First-principles data

r2SCAN predicts that Ir2RhY4(0001) [No. 166] (Y-terminated, with Ir beneath) has a workfunction of 2.52 eV.

r2SCAN predicts that HfNi4P2(110) [No. 136] (Hf2P2-terminated, with 2 Ni beneath) has a workfunction of 3.88 eV.

r2SCAN gives InPt2Zr(111) [No. 225] (terminated by half a plane of In, with Pt beneath) a workfunction of 4.53 eV.

r2SCAN+rVV10 predicts that Au2Te3Ti(100) [No. 12] (Au-terminated, with Te beneath) has a workfunction of 4.63 eV.

r2SCAN predicts that the (100) surface of Mg8Pd2Zn [C2/m] (ending in half a plane of Zn over Mg) has a workfunction of 3.47 eV.

r2SCAN predicts that LaRu2Si2(001) [No. 139] (terminated by half a plane of La, with Si beneath) has a workfunction of 2.00 eV.

r2SCAN+rVV10 gives the (110) surface of La4SiAs2 [I-42d] (ending in Si over LaAs) a workfunction of 3.52 eV.

r2SCAN gives B2C2Er(100) [No. 127] (B-terminated, with C beneath) a workfunction of 5.85 eV.

r2SCAN gives Ni2In-type Cu2In(11-23) (CuIn-terminated, with Cu beneath) a workfunction of 4.29 eV.

r2SCAN predicts that O4RuZn(110) [No. 13] (terminated by 2 O, with ZnRu beneath) has a workfunction of 6.08 eV.

r2SCAN predicts that AlRh4SnZn2(101) [No. 123] (terminated by half a plane of Rh, with AlSn, 2 Rh and 2 Zn beneath) has a workfunction of 4.64 eV.

r2SCAN gives PbPdYb(11-21) [No. 189] (terminated by half a plane of Pd, with 2 Pd beneath) a workfunction of 3.62 eV.